With r2SCAN ΔSCF on HSE06 geometries, we obtain for an N atom (bonded to 4 Ga at 1.94 to 1.96 Å; 1.3 Å into the Al0.25Ga0.75N from the interface at the metal face (0001) of Al0.25Ga0.75N) in a stack of Al₀.₂₅Ga₀.₇₅N with Si₃N₄ films on its polar faces (remark: atoms' shifts narrowly missed their lab check; one small model of the interface) a core-level N 1s binding-energy shift (relative to the mean line inside the Al0.25Ga0.75N) of 0.13 eV.
Calculations on the F_O–N_O center in tetragonal rutile SnO₂ (charge-state-specific ground-state geometry) with DD-r2SCAN (remark: not checked against measurements) yield a lowest principal value of the elastic dipole (positive if it expands the crystal) (charge 0) of 0.9 eV, a middle principal value of the elastic dipole (positive if it expands the crystal) (charge 0) of 5.9 eV and a highest principal value of the elastic dipole (positive if it expands the crystal) (charge 0) of 8.3 eV.
Calculations on P migration by the interstitial mechanism in Ru (P63/mmc) (in the fastest direction, along [001], under 1 bar each of PH3 and H2, as if the solution stayed dilute and no compound formed) with RPBE + harmonic transition-state theory on rescaled r2SCAN geometries and vibrations (remark: not checked against measurements; the small cell strains the interstitial, raising its energy; the small cell strains the saddle, raising its energy) yield a log10 of the permeability in atoms/(m s) (100 °C) of -32.4, a log10 of the permeability in atoms/(m s) (400 °C) of -7.8 and a log10 of the permeability in atoms/(m s) (800 °C) of 3.7.
With r2SCAN+rVV10, we obtain for the reaction HexSH → C6H13S* + H* (by S-H scission; HexSH = hexanethiol) on OH-terminated amorphous HfO₂ (6.7 OH nm⁻²) (1.19 nm² supercell) (remark: not checked against measurements; one patch of a glass that a learned potential made; other bonds change too) a reaction energy (from the separated reactants to the adsorbed products) of -0.99 eV.
Calculations on the reaction Rh(acac)(cod)(g) + 53/2 N2O(g) → Rh(s) + 13 CO2(g) + 7 H2(g) + 53/2 N2(g) + 5/2 H2O(g) (acac: acetylacetonate, cod: 1,5-cyclooctadiene) with rev-vdW-DF2 (remark: this method missed its lab check, putting depositions too far uphill) yield an electronic reaction energy of -59.36 eV, a reaction free energy with each gas at 1 bar (200 °C) of -76.61 eV, a reaction free energy with each gas at 1 bar (300 °C) of -79.68 eV and a reaction free energy with each gas at 1 bar (400 °C) of -82.80 eV.
With ωB97M-V/C-PCM//B3LYP-D4, we obtain for the aqueous cleavage of the Al-O bond of Al(OH)2(H2O)-OSi(OH)3 (a cluster model of a silicate of Al) by NH2OH (by its O) (1 M etchant, 3 more waters treated explicitly, bond from the metal to the incoming group forms first) (remark: this method missed its lab check; includes the metal's uptake of water; the metal may hold too few waters; forms with a further bridge, which can be much lower, were left out) a Gibbs energy of the reactant complex relative to the separated reactants (25 °C) of -35.5 kJ/mol, a Gibbs energy of the first transition state relative to the separated reactants (Al-O forms, 25 °C) of 13.5 kJ/mol, a Gibbs energy of the first intermediate relative to the separated reactants (with the bond whole and a new group other than water on the metal, 25 °C) of -29.8 kJ/mol, a Gibbs energy of the second transition state relative to the separated reactants (2 H transfers, 25 °C) of 25.9 kJ/mol, a Gibbs energy of the second intermediate relative to the separated reactants (with the bond whole and a new group other than water on the metal, 25 °C) of -2.8 kJ/mol and a Gibbs energy of the third transition state relative to the separated reactants (Al-O breaks, 25 °C) of 7.5 kJ/mol.
Calculations on the reaction HfCl4 → HfCl3* + Cl* at a full inhibitor layer of 1,3-diisopropylimidazol-2-ylidene (bound by IiPr → C9H15N2* + ½ H2; 1.3 per nm²) on pristine W(110) (supercell area 1.48 nm², p_gas = 10 Pa) with transition-state theory on r2SCAN+rVV10 (remark: not checked against measurements; the product can fall back, so it assumes a further step that takes 1 s; with estimated vibrations) yield a log10 of the net rate per site in s⁻¹, ignoring competing reactions (150 °C) of 2.8, a log10 of the net rate per site in s⁻¹, ignoring competing reactions (250 °C) of 2.3 and a log10 of the net rate per site in s⁻¹, ignoring competing reactions (350 °C) of 2.1.
With PBE0-D3(BJ), we obtain for the gas-phase reaction SiF3I → SiF2I + F a Si-F distance to the leaving ligand in the reactant of 1.570 Å, a total Wiberg-Mayer bond order to the leaving ligand of 0.68, a relaxed force constant of the bond that breaks of 593 N/m, a Bader charge on the leaving ligand in the reactant of -0.84 e and an electronic dissociation energy to unrelaxed fragments of 637 kJ/mol.